DFT results

the reaction Ir(CH2CHCHCH2)(Cp)* → Ir(Cp)* + CH2CHCHCH2* on Ir(211) precovered with 7.7 NH per nm², 1.82 nm² cell
functional: harmonic transition-state theory on r²SCAN+rVV10//rev-vdW-DF2
remark: the same calculation in rev-vdW-DF2 missed its lab check on clean surfaces' barriers; the barrier may be too high, as the path starts above the reactants' lowest state; any barrier to entering the layer is left out; may be too fast, as any rise to the separated fragments isn't counted
log₁₀ of the reaction probability per gas-surface collision at 300 °C, without blocking by the layer: 0.0

O2* → 2 O* on CH2CHCH2-precovered Rh(211) (2.8 CH2CHCH2/nm²), lateral cell area: 1.07 nm²
functional: harmonic transition-state theory on rev-vdW-DF2
remark: this method missed its lab check on clean surfaces' barriers; any barrier to entering the layer is left out
log₁₀ of the reaction probability per gas-surface collision at 300 °C, without blocking by the layer: 0.0

reaction H2O* → OH* + H* on Ru(0001) precovered with 1.3 DMBD per nm², 1.59 nm² cell, dmbd: 2,3-dimethylbutadiene
functional: harmonic transition-state theory on rev-vdW-DF2
remark: this method missed its lab check on clean surfaces' barriers; any barrier to entering the layer is left out
log₁₀ of the reaction probability per gas-surface collision at 300 °C, without blocking by the layer: -2.3

N2H4* → 2 NH2* step on Mo(110) bearing an adlayer of 7.1 CO/nm², lateral cell area: 1.12 nm²
functional: harmonic transition-state theory on optB88-vdW//rev-vdW-DF2
remark: the same calculation in rev-vdW-DF2 missed its lab check on clean surfaces' barriers; any barrier to entering the layer is left out
log₁₀ of the reaction probability per gas-surface collision at 300 °C, without blocking by the layer: 0.0